ordered PtS0.5Se1.5 [Pm, monoclinic]
functional: rev-vdW-DF2
cell volume per atom: 20.0 Å3/atom

(110)-oriented chalcopyrite MgSiAs2 surface, 4.2 Å thick
functional: revPBE+D3(BJ)
VBM depth below vacuum: 5.19 eV

GaAlN2 [C222], neutral N interstitial, under -1.5% of biaxial strain in the (110) plane ({100} on the underlying cubic axes), 32-atom cell
functional: MS2
theoretical width of the largest electronic gap close to E_F: 1.136 eV
theoretical ε(lowest unoccupied) − ε(highest occupied): 0.869 eV

GaAl5P3As3 [P3m1, trigonal], Pb_Al center (site 3 of 5), site fraction 1/20
functional: WC
theoretical width of the largest electronic gap close to E_F: 0.447 eV
theoretical ε(lowest unoccupied) − ε(highest occupied): 0.000 eV

PbSb2O6 [P-31m, trigonal]
functional: DFT-PBE
elastic stiffness c44: 35.34 GPa
VRH Poisson's ratio: 0.298
longitudinal wave speed c_L in a polycrystal: 4.778 km s⁻¹
S-wave velocity of the polycrystalline material: 2.561 km s⁻¹
θ_D from elastic constants: 343.4 K

(100)-oriented ordered Ta0.5Nb0.5Se4 surface [P422, tetragonal], 12.0 Å thick
functional: DFT-PBE
average distance from each atom to its closest neighbor: 2.599 Å
slab thickness between the outermost nuclei: 9.838 Å
minimum interatomic distance: 2.509 Å

PdTe2 [Pa-3], (001) surface, 10.2 Å film
functional: DFT-PBE
surface energy: 0.25 J/m^2

ordered AlAs0.25P0.75 [Pm, monoclinic]
functional: DFT (LDA)
cell volume per atom: 21.2 Å3/atom